DFT results

## anatase titania, Cu substituting for Ti (CuTi), charge -2, spin 1/2, about C2v symmetry, nucleus: Ti with 6 O at 1.86 to 2.01 Å, 3.71 Å from the atom with the most spin, mean of 2 alike
r2SCAN on HSE06 geometries results
remark: not checked against measurements
⁴⁷Ti QCC: -13.3 MHz